{"compound": "Hf5MoC4", "space_group": "P-3m1", "system": "under 8 GPa pressure", "method": "LAK", "electronic DOS in a window of about ±0.2 eV centered on the Fermi energy [states/eV per atom]": 0.327}
{"compound": "hexagonal PtPb", "method": "RPBE", "electronic DOS in a window of about ±0.2 eV centered on the Fermi energy [states/eV per atom]": 0.494, "average electron speed at the Fermi level [10⁵ m/s]": 7.904}
{"compound": "ordered W0.5Mo0.5Se3", "space_group": "Amm2", "method": "RPBE", "electronic DOS in a window of about ±0.2 eV centered on the Fermi energy [states/eV per atom]": 0.537}
{"compound": "HfN", "space_group": "P63/mmc", "system": "starting from the NiAs-type structure", "method": "GGA-PBEsol", "electronic DOS in a window of about ±0.2 eV centered on the Fermi energy [states/eV per atom]": 0.359, "ΔE relative to P63/mmc [meV atom⁻¹]": 343.1}
{"compound": "YTiFe4", "space_group": "F-43m", "system": "on the lattice of YHfFe4", "method": "GGA-PBEsol", "remark": "doubtful", "electronic DOS in a window of about ±0.2 eV centered on the Fermi energy [states/eV per atom]": 0.734, "electron spin polarization in an energy window around E_F [%]": 11.14, "largest local magnetic moment (spin contribution) [μ_B]": 1.948}
{"compound": "MnNi2Cu2", "space_group": "I4/mmm", "method": "GGA-PBEsol", "electronic DOS in a window of about ±0.2 eV centered on the Fermi energy [states/eV per atom]": 1.183, "electron spin polarization in an energy window around E_F [%]": -49.40, "largest local magnetic moment (spin contribution) [μ_B]": 2.734}
{"compound": "Ga2NP", "space_group": "P-6m2", "system": "fixed Al2NP cell", "method": "optB88-vdW", "remark": "doubtful", "electronic DOS in a window of about ±0.2 eV centered on the Fermi energy [states/eV per atom]": 0.114}
{"compound": "WTeO6", "system": "sheet", "method": "GGA-PBEsol", "remark": "doubtful", "electronic DOS in a window of about ±0.2 eV centered on the Fermi energy [states/eV per atom]": 0.159}
{"compound": "SrHfS6", "system": "sheet", "method": "r2SCAN meta-GGA", "electronic DOS in a window of about ±0.2 eV centered on the Fermi energy [states/eV per atom]": 0.275}
{"compound": "AgInPCl", "space_group": "P-6m2", "system": "under 2 GPa pressure", "method": "GGA-PBE", "electronic DOS in a window of about ±0.2 eV centered on the Fermi energy [states/eV per atom]": 0.514, "average electron speed at the Fermi level [10⁵ m/s]": 5.295}
{"compound": "RuNiGe2", "space_group": "P21/m", "system": "biaxially strained by +2.4% in the (001) plane", "method": "rSCAN", "electronic DOS in a window of about ±0.2 eV centered on the Fermi energy [states/eV per atom]": 0.388, "strain energy per atom [meV atom⁻¹]": 12.99, "mean in-plane stress σ_∥ (positive = tensile) [GPa]": 5.769}
{"compound": "MnCo", "space_group": "P-6m2", "system": "fixed TiCo cell", "method": "GGA-PBEsol", "electronic DOS in a window of about ±0.2 eV centered on the Fermi energy [states/eV per atom]": 1.455, "average electron speed at the Fermi level [10⁵ m/s]": 2.176, "electron spin polarization in an energy window around E_F [%]": 5.70, "largest local magnetic moment (spin contribution) [μ_B]": 2.959}
{"compound": "Sn4C3Ge", "space_group": "Amm2", "method": "PBE+D3", "electronic DOS in a window of about ±0.2 eV centered on the Fermi energy [states/eV per atom]": 0.106}
{"compound": "TiTaRu2", "space_group": "P2/m", "method": "r2SCAN+rVV10", "electronic DOS in a window of about ±0.2 eV centered on the Fermi energy [states/eV per atom]": 0.747, "average electron speed at the Fermi level [10⁵ m/s]": 5.231}
{"compound": "L10 VIr", "space_group": "P4/mmm", "system": "biaxially strained by -0.75% in the (001) plane", "method": "GGA-PBE", "electronic DOS in a window of about ±0.2 eV centered on the Fermi energy [states/eV per atom]": 1.100, "average electron speed at the Fermi level [10⁵ m/s]": 4.400, "strain energy per atom [meV atom⁻¹]": 2.039, "mean in-plane stress σ_∥ (positive = tensile) [GPa]": -3.258}
{"compound": "ordered TiGa0.5Al0.5", "space_group": "P4/mmm", "system": "+4.5% axial strain along [110] at fixed cross-section", "method": "r2SCAN meta-GGA", "electronic DOS in a window of about ±0.2 eV centered on the Fermi energy [states/eV per atom]": 0.765, "average electron speed at the Fermi level [10⁵ m/s]": 3.848}
{"compound": "Hf2V2Si3Ge", "space_group": "Pm", "system": "biaxially strained by +0.8% in the (001) plane", "method": "GGA-PBE", "electronic DOS in a window of about ±0.2 eV centered on the Fermi energy [states/eV per atom]": 0.592, "strain energy per atom [meV atom⁻¹]": 1.508, "mean in-plane stress σ_∥ (positive = tensile) [GPa]": 1.834}
{"compound": "BaSrCoNiO5", "space_group": "Pmmm", "system": "(100) biaxial strain, ε_∥ = -4.5%, ε_⊥ = 0", "method": "GGA-PBE", "electronic DOS in a window of about ±0.2 eV centered on the Fermi energy [states/eV per atom]": 0.730, "electron spin polarization in an energy window around E_F [%]": -73.52, "largest local magnetic moment (spin contribution) [μ_B]": 2.073, "strain energy per atom [meV atom⁻¹]": 51.02, "mean in-plane stress σ_∥ (positive = tensile) [GPa]": -15.32}
{"compound": "MnFe3", "space_group": "C2/m", "system": "-0.75% uniaxial strain along [100]", "method": "TPSS", "electronic DOS in a window of about ±0.2 eV centered on the Fermi energy [states/eV per atom]": 1.619, "average electron speed at the Fermi level [10⁵ m/s]": 2.923}
{"compound": "ordered PtS0.5Se1.5", "space_group": "P3m1", "system": "-1.2% axial strain in the [11-20] direction", "method": "GGA-PBE", "remark": "doubtful", "electronic DOS in a window of about ±0.2 eV centered on the Fermi energy [states/eV per atom]": 0.206}
{"compound": "tetrataenite (NiFe)", "system": "biaxially strained by -4.5% in the (001) plane", "method": "GGA-PBEsol", "electronic DOS in a window of about ±0.2 eV centered on the Fermi energy [states/eV per atom]": 0.760, "average electron speed at the Fermi level [10⁵ m/s]": 3.986, "electron spin polarization in an energy window around E_F [%]": -19.28, "largest local magnetic moment (spin contribution) [μ_B]": 2.339, "strain energy per atom [meV atom⁻¹]": 46.81, "mean in-plane stress σ_∥ (positive = tensile) [GPa]": -17.06, "expt.": "unstrained Fe0.5Ni0.5 (alloy, Fm-3m): ordered moment = 2.54 μB (single crystal, for Fe, 300 K, disordered, neutron scattering)"}
{"compound": "YCd3", "space_group": "Fm-3m", "system": "at 2 GPa", "method": "r2SCAN meta-GGA", "electronic DOS in a window of about ±0.2 eV centered on the Fermi energy [states/eV per atom]": 0.294, "average electron speed at the Fermi level [10⁵ m/s]": 9.141}
{"compound": "CsCl-type NiAl", "system": "+3.6% axial strain in the [001] direction", "method": "GGA-PBEsol", "electronic DOS in a window of about ±0.2 eV centered on the Fermi energy [states/eV per atom]": 0.417, "average electron speed at the Fermi level [10⁵ m/s]": 6.963, "stress along the uniaxial loading direction (positive for tension) [GPa]": 3.844}
{"compound": "Mo", "space_group": "Im-3m", "system": "under 5 GPa pressure", "method": "GGA-PBE", "electronic DOS in a window of about ±0.2 eV centered on the Fermi energy [states/eV per atom]": 0.631, "average electron speed at the Fermi level [10⁵ m/s]": 7.905}
{"compound": "Pd2Si", "space_group": "Fm-3m", "method": "r2SCAN meta-GGA", "electronic DOS in a window of about ±0.2 eV centered on the Fermi energy [states/eV per atom]": 0.562, "average electron speed at the Fermi level [10⁵ m/s]": 5.969}
{"compound": "TiSSe", "system": "sheet, +2.4% uniaxial strain in its plane, at right angles to a shortest lattice vector", "method": "DFT-LDA", "electronic DOS in a window of about ±0.2 eV centered on the Fermi energy [states/eV per atom]": 0.256}
{"compound": "WTiO4", "space_group": "Cmmm", "system": "+2% axial strain in the [001] direction", "method": "LAK", "electronic DOS in a window of about ±0.2 eV centered on the Fermi energy [states/eV per atom]": 0.623}
{"compound": "Ga2NAs", "space_group": "R3m", "system": "-0.75% uniaxial strain along [1-100]", "method": "GGA-PBE", "electronic DOS in a window of about ±0.2 eV centered on the Fermi energy [states/eV per atom]": 0.137, "strain energy per atom [meV atom⁻¹]": 0.372, "stress along the uniaxial loading direction (positive for tension) [GPa]": -0.824}
{"compound": "ScTaN2", "space_group": "P63/mmc", "method": "GGA-PBEsol", "electronic DOS in a window of about ±0.2 eV centered on the Fermi energy [states/eV per atom]": 0.018}
{"compound": "W2S3Se", "space_group": "P3m1", "method": "GFN1-xTB (tight binding)", "electronic DOS in a window of about ±0.2 eV centered on the Fermi energy [states/eV per atom]": 0.301}
{"compound": "zinc-blende NbN", "space_group": "F-43m", "method": "WC", "electronic DOS in a window of about ±0.2 eV centered on the Fermi energy [states/eV per atom]": 0.658, "average electron speed at the Fermi level [10⁵ m/s]": 3.883}
{"compound": "NbTi3Si2Ge2", "space_group": "Pmmm", "system": "+2% axial strain along [001] at fixed cross-section", "method": "DFT-LDA", "electronic DOS in a window of about ±0.2 eV centered on the Fermi energy [states/eV per atom]": 0.635, "strain energy per atom [meV atom⁻¹]": 4.575, "stress along the uniaxial loading direction (positive for tension) [GPa]": 4.801}